Within EAM (force field), rhombohedral Ag1 Al6 (space group R-3, no. 148) is found to have a C44 of 24.44 GPa, a Poisson's ratio (Hill) of 0.366, a longitudinal wave velocity of the polycrystalline aggregate of 5.681 km/s, a transverse elastic wave velocity in the polycrystal of 2.610 km/s and an elastic-constant Debye temperature TD of 342.8 K.